DFT results

Ca<sub>2</sub>Pd<sub>2</sub>Sn (#43) by r2SCAN meta-GGA -> PDOS(E<sub>F</sub>) of calcium 3d orbitals per eV per atom of Ca 0.15, PDOS(E<sub>F</sub>) of palladium 4d orbitals per eV per atom of Pd 0.080, PDOS(E<sub>F</sub>) of tin 5s orbitals per eV per atom of Sn 0.021, PDOS(E<sub>F</sub>) of tin 5p orbitals per eV per atom of Sn 0.25
Na<sub>4</sub>Ca<sub>2</sub>TiP<sub>4</sub> (#9) by r2SCAN meta-GGA -> energy offset between the first and second valence bands 0.00 eV
CaYFe<sub>2</sub>O<sub>6</sub> (#31) by r2SCAN+U -> m<sub>e</sub>* (DOS) 2.0 m_0, effective density of states in the conduction band at room temperature 7.1e+19 cm^-3, splitting between the lowest CB and the next like-spin CB 1.54 eV, m<sub>h</sub>* 1.3 m_0, m<sub>dh</sub>* 1.9 m_0, effective DOS N<sub>v</sub> (T = 300 K) 6.7e+19 cm^-3
MgIrIn<sub>4</sub> (#140) by r2SCAN meta-GGA -> ε<sub>2</sub>^inter(3 eV) 19, ε<sub>2</sub>^inter(5 eV) 6.6
LaRhC<sub>2</sub> (#38) by r2SCAN meta-GGA -> formation energy from the elements -0.43 eV atom⁻¹
Sr<sub>2</sub>Ag<sub>3</sub>Sn (#26) by r2SCAN meta-GGA -> hyperbolic bandwidth 0.00 eV, avg. Im ε<sub>inter</sub> for λ from 800 to 2500 nm 28
WOs<sub>3</sub> (#194) by r2SCAN meta-GGA -> Bader partial charge averaged over W sites 1.05 e, Bader partial charge averaged over Os sites -0.35 e
Sc<sub>6</sub>SnSi<sub>2</sub>Se<sub>3</sub> (#12) by r2SCAN meta-GGA -> optical reflectivity R at 450 nm 38 %, optical reflectivity R at 550 nm 42 %, optical reflectivity R at 633 nm 43 %, optical reflectivity R at 650 nm 43 %
Ti4C2S (Cmcm) by r2SCAN meta-GGA -> unscreened free-carrier plasma energy ħω_p 2.74 eV, minimum unscreened plasma energy over polarizations 2.23 eV, lowest plasmon excitation energy 21.10 eV, localized surface plasmon resonance quality factor −ε<sub>1</sub>/ε<sub>2</sub> at 633 nm 0.01, solar absorptance of an opaque sample 45 %, visible light transmission (VLT) through a 10 nm film 29 %
ZrPdIn (#194) by r2SCAN meta-GGA -> hyperbolic bandwidth 0.00 eV, avg. Im ε<sub>inter</sub> for λ from 800 to 2500 nm 29
PtAuF<sub>6</sub> (#2) by HSE06 hybrid DFT -> computed energy gap 2.47 eV
CaBi<sub>2</sub>IrO<sub>8</sub> (#65) by r2SCAN meta-GGA -> occupation n_6s per Bi atom 1.3, occupied Bi 6s band center relative to the Fermi level -9.40 eV, occupation n_6p per Bi atom 1.1, occupied Bi 6p band center relative to the Fermi level -5.01 eV, occupation n_5d per Ir atom 6.2, occupied Ir 5d band center relative to the Fermi level -4.65 eV
ScHf<sub>3</sub>Co<sub>2</sub> (#26) by r2SCAN meta-GGA -> plasma energy 2.71 eV, root-mean-square Fermi velocity 2.52 ×10⁵ m/s, ρ·λ 18.5 ×10⁻¹⁶ Ω m², ω<sub>p</sub>,min 2.04 eV, largest principal plasma frequency 3.61 eV, electrical resistivity times electron mean free path (ρ·λ) for transport along the best axis 10.5 ×10⁻¹⁶ Ω m²
Sc<sub>2</sub>MgRh<sub>4</sub>Ga (#166) by r2SCAN meta-GGA -> PDOS(E<sub>F</sub>) of scandium 3d orbitals per eV per atom of Sc 0.32, PDOS(E<sub>F</sub>) of rhodium 4d orbitals per eV per atom of Rh 0.27, PDOS(E<sub>F</sub>) of gallium 4s orbitals per eV per atom of Ga 0.057, PDOS(E<sub>F</sub>) of gallium 4p orbitals per eV per atom of Ga 0.36
BiCuGe<sub>2</sub>S<sub>6</sub> (#15) by r2SCAN meta-GGA -> m<sub>e</sub>* (DOS) 0.80 m_0, effective density of states in the conduction band at room temperature 1.8e+19 cm^-3, gap to the next-higher conduction band 0.53 eV, m<sub>h</sub>* 1.1 m_0, m<sub>dh</sub>* 1.2 m_0, effective DOS N<sub>v</sub> (T = 300 K) 3.3e+19 cm^-3
IrGa<sub>2</sub>Al<sub>6</sub> (#189) by r2SCAN meta-GGA -> PDOS(E<sub>F</sub>) of iridium 5d orbitals per eV per atom of Ir 0.19, PDOS(E<sub>F</sub>) of gallium 4s orbitals per eV per atom of Ga 0.021, PDOS(E<sub>F</sub>) of gallium 4p orbitals per eV per atom of Ga 0.24, PDOS(E<sub>F</sub>) of aluminum 3p orbitals per eV per atom of Al 0.17
K2UZrS4 (P2/m) by r2SCAN meta-GGA -> PDOS(E<sub>F</sub>) of uranium 6d orbitals per eV per atom of U 0.50, PDOS(E<sub>F</sub>) of uranium 5f orbitals per eV per atom of U 0.84, PDOS(E<sub>F</sub>) of zirconium 4d orbitals per eV per atom of Zr 1.65, PDOS(E<sub>F</sub>) of sulfur 3p orbitals per eV per atom of S 0.10
Pd4Cu3Ge2 (C2/m) by r2SCAN meta-GGA -> atomic volume 13.7 Å3/atom
Ca2Rh3IrAs4 (P-4m2) by r2SCAN meta-GGA -> real relative permittivity (n² − k²) at 633 nm -6.0, Im(ε) at 633 nm 14
Ni4Zn3Si (P4/mmm) by r2SCAN meta-GGA -> electric field gradient V<sub>zz</sub> at Si -1.39 ×10²¹ V/m², asymmetry parameter of the electric field gradient at Si 0.00
Ta2V (Cmcm) by r2SCAN meta-GGA -> shortest V–V bond length 2.50 angstrom, nearest-neighbour Ta–V distance 2.54 angstrom, shortest Ta–Ta bond length 2.68 angstrom
Dy3CuGeS7 (P63) by r2SCAN meta-GGA -> electron effective mass in the ab plane 1.1 m_0, electron effective mass along c 0.48 m_0
La<sub>5</sub>Co<sub>2</sub>Ga (#140) by r2SCAN meta-GGA (remark: metallic, and in good metals electrons carry most of the heat) -> B/G 3.88, speed of sound (longitudinal) 2.86 km/s, shear wave velocity 1.25 km/s, average sound velocity 1.41 km/s, Debye temp. 141 K, theoretical minimum κ<sub>L</sub> 0.33 W/mK
Y2In3Ge3 (Pmmm) by r2SCAN meta-GGA -> ε<sub>2</sub>^inter(3 eV) 13, ε<sub>2</sub>^inter(5 eV) 6.3